First-principles data

*Al(C$_2$H$_5$)$_3$Br + *TiBr$_3$ → *Al(C$_2$H$_5$)$_2$Br + *Ti(C$_2$H$_5$)Br$_3$ on Al-terminated Al$_3$Ti(110)
functional: optB88-vdW//rev-vdW-DF2
remark: the same calculation in rev-vdW-DF2 missed its lab check; the program warned about an electronic state; the barrier may be too low, as DFT didn't follow the whole path; a reactant or product has no intact minimum
activation energy relative to the separately adsorbed reactants: 0.38 eV

the Σ3 (110)/(114)[1-10] asymmetric tilt grain boundary in fcc Ir
functional: RPBE
remark: not checked against measurements
work of separation: 4.19 J/m²

initially bare cubic TaN(100), after adsorbing 7.8 Cl per nm², removal of one surface atom as TaCl5(g), 0.77 nm² cell
functional: rev-vdW-DF2//r²SCAN+rVV10
remark: not checked against measurements; an upper bound; r2SCAN+rVV10's magnetism here may be an artefact; the starting surface has a lower form
energy cost of removal at the easiest site found, with any ligands abstracted from the surface: 4.95 eV

aqueous cleavage of the Hf-O bond of Hf(OH)3-OAl(OH)2(H2O) (a cluster model of doped or mixed HfO2) by OH⁻, 3 more waters included explicitly, 1 mol dm⁻³ etchant, proceeds by hydrolysis
functional: ωB97M-V/C-PCM//B3LYP-D4
remark: this method missed its lab check; the change with temperature is unreliable; the metal has fewer neighbors than in many solids, so may react far more easily than its film; the metal may hold too few waters; ωB97M-V's barriers on metals are below measured ones; forms with a further bridge, which can be much lower, were left out
log10(k$_{Eyring}$/s⁻¹) per bond at 80 °C with 1 mol/L etchant: 5.1